DFT results

Compound & Space group & Theory & Remark & Result & experiment \\
\hline
orthorhombic cobalt tungsten chloride (CoWCl5) & Cmme, orthorhombic & r²SCAN+U+rVV10 & - & largest atomic moment 2.58 μB; magnetisation 0.00 T; lead of parallel spins over the best other order -159 meV per magnetic atom & - \\
NaMn3O6 & P1 & PBE & - & largest atomic moment 3.63 μB; magnetisation 0.52 T; lead of parallel spins over the best other order -54.7 meV per magnetic atom & - \\
orthorhombic europium cobalt phosphide (EuCo5P3) & Cmcm, orthorhombic & PBE & - & largest atomic moment 6.59 μB; magnetisation 0.00 T; size of the spin polarisation at Fermi level 0.0 %; lead of parallel spins over the best other order -5 meV per magnetic atom & - \\
VFe3Ni4 & I4/mmm & r²SCAN+rVV10 & - & largest atomic moment 3.08 μB; magnetisation 1.10 T; size of the spin polarisation at Fermi level 62 % & - \\
Fe2IrTcO8 & P-1 & r2SCAN & - & largest atomic moment 3.74 μB; magnetisation 0.00 T; size of the spin polarisation at Fermi level 91 % & - \\
tetragonal rubidium niobium chloride (Rb2NbCl6) & I4/mmm, tetragonal & r²SCAN+rVV10 & the magnetic order is undecided & largest atomic moment 0.62 μB; magnetisation 0.00 T & - \\
triclinic titanium bromide (TiBr3) & P-1, triclinic & r²SCAN+U+rVV10 & the magnetic order is undecided & largest atomic moment 0.89 μB; magnetisation 0.10 T; lead of parallel spins over the best other order 0.0 meV per magnetic atom & - \\
triclinic potassium copper manganese fluoride (K3Cu3MnF12) & P-1, triclinic & r2SCAN & - & largest atomic moment 3.28 μB; magnetisation 0.00 T; lead of parallel spins over the best other order -4 meV per magnetic atom & - \\
Sr4FeOS4 & R-3m & r2SCAN & - & largest atomic moment 2.84 μB; magnetisation 0.00 T; lead of parallel spins over the best other order -6 meV per magnetic atom & - \\
inverse spinel Al2NiO4 & Imma, orthorhombic & r²SCAN+U & - & largest atomic moment 1.67 μB; magnetisation 0.00 T; lead of parallel spins over the best other order -7 meV per magnetic atom & - \\
tetragonal sodium technetium arsenide (NaTcAs) & P4/nmm, tetragonal & r²SCAN+rVV10 & the magnetic order is undecided & largest atomic moment 0.70 μB; magnetisation 0.00 T; size of the spin polarisation at Fermi level 0.0 %; lead of parallel spins over the best other order -1 meV per magnetic atom & - \\
rhombohedral silver manganese chloride (AgMnCl3) & R-3, rhombohedral & r²SCAN+U & - & largest atomic moment 4.50 μB; magnetisation 0.00 T; lead of parallel spins over the best other order -1 meV per magnetic atom & - \\
tetragonal chromium niobium oxide (CrNb2O6) & P4_2/mnm, tetragonal & PBE & - & largest atomic moment 2.32 μB; magnetisation 0.00 T; lead of parallel spins over the best other order -30 meV per magnetic atom & - \\
trigonal MnPbTeO6 & P312, trigonal & PBE & - & largest atomic moment 2.38 μB; magnetisation 0.00 T; lead of parallel spins over the best other order -12 meV per magnetic atom & - \\
tetragonal Mn2Li2OS2 & I4/mmm, tetragonal & r²SCAN+rVV10 & - & largest atomic moment 3.88 μB; magnetisation 0.00 T; lead of parallel spins over the best other order -171 meV per magnetic atom & - \\
trigonal VCaP2Se6 & P-31c, trigonal & r²SCAN+rVV10 & the magnetic order is undecided & largest atomic moment 2.42 μB; magnetisation 0.00 T; lead of parallel spins over the best other order 0.0 meV per magnetic atom & - \\
hexagonal Pa-Ni-Ga compound PaNiGa & P-62m, hexagonal & r2SCAN & - & largest atomic moment 0.29 μB; magnetisation 0.11 T; size of the spin polarisation at Fermi level 61 %; lead of parallel spins over the best other order 5 meV per magnetic atom & - \\
MnTlAs & P4/nmm & r2SCAN & - & largest atomic moment 3.89 μB; magnetisation 0.00 T; size of the spin polarisation at Fermi level 0.0 %; lead of parallel spins over the best other order -362 meV per magnetic atom & - \\
rhombohedral copper fluoride (CuF3) & R-3c, rhombohedral & r2SCAN & - & largest atomic moment 1.13 μB; magnetisation 0.00 T; lead of parallel spins over the best other order -156 meV per magnetic atom & - \\
monoclinic nickel vanadium sulfide (NiVS2) & P2/c, monoclinic & r2SCAN & - & largest atomic moment 2.04 μB; magnetisation 0.00 T & - \\
cubic Li-Mn-Sn compound Li2MnSn & F-43m, cubic & r2SCAN & - & largest atomic moment 4.16 μB; magnetisation 0.00 T; lead of parallel spins over the best other order -28 meV per magnetic atom & - \\
cubic Li-Gd-Os compound LiGd2Os & Fm-3m, cubic & r2SCAN & - & largest atomic moment 7.17 μB; magnetisation 2.01 T; size of the spin polarisation at Fermi level 45 %; lead of parallel spins over the best other order 11 meV per magnetic atom & - \\
MgV2F6 & P21 & r²SCAN+U & - & largest atomic moment 2.28 μB; magnetisation 0.00 T; lead of parallel spins over the best other order -8.8 meV per magnetic atom & - \\
L12 Pt3V & - & r2SCAN & - & largest atomic moment 1.69 μB; magnetisation 0.27 T; size of the spin polarisation at Fermi level 62 %; lead of parallel spins over the best other order 41 meV per magnetic atom & saturation moment per atom = 0.0253 μB (Cu3Au type, atomically ordered); Pt3V (phase not stated): ordered moment = 1 μB (for V, 1.7 K, atomically ordered) \\